Calculated properties

Calculations on cubic Ho-Mn compound Ho6Mn23 [Fm-3m] with r2SCAN+DMFT at 600 K with a fixed double counting yield a resistivity's change with a tenth of the assumed scattering rate of 1 %, a paramagnet's power factor at 600 K by DMFT of 0.1 μW/(cm K²) and a paramagnet's electronic thermal conductivity at 600 K by DMFT of 9.0 W/(m K).

Calculations on trigonal Ti-Mn-Al compound Ti2Mn4Al3 [P-3m1] with r2SCAN+DMFT at 600 K with a fixed double counting yield a resistivity's change with a tenth of the assumed scattering rate of 8 % and a paramagnet's electronic thermal conductivity at 600 K by DMFT of 7.1 W/(m K).

Calculations on AlB2-type CrB2 with r2SCAN+DMFT at 600 K with a fixed double counting yield a resistivity's change with a tenth of the assumed scattering rate of 44 %, a paramagnet's power factor at 600 K by DMFT of 0.0 μW/(cm K²) and a paramagnet's electronic thermal conductivity at 600 K by DMFT of 24.4 W/(m K).

Calculations on hexagonal Mn-Al compound MnAl3 [P6_3/mmc] (double counting: fixed, bands: r2scan, kelvin: 600) with r2SCAN+DMFT at 600 K with a fixed double counting yield a resistivity's change with a tenth of the assumed scattering rate of 21 % and a paramagnet's electronic thermal conductivity at 600 K by DMFT of 10.9 W/(m K).